{"formula": "Si", "sg": "Fd-3m", "case": "Ge on Si's site at the perfect 60° dislocation, Burgers vector 1/2⟨110⟩, line along ⟨110⟩, glide plane (111), core structure: glide set, with a 5/7 ring and its core atoms paired along the line, one defect per 15.4 Å of line", "xc": "r²SCAN", "remark": "this method missed its lab check; the clean dislocation would itself be charged", "dislocation binding energy of the defect with charge 0, positive if attractive [eV]": 0.16}